Computed values

BiSe2 (C2/m), absolute temperature 600 K / r2SCAN+rVV10 / frequency at 50% cumulative lattice thermal conductivity for 100 nm grains 31 1/cm / frequency at 90% cumulative lattice thermal conductivity for 100 nm grains 95 1/cm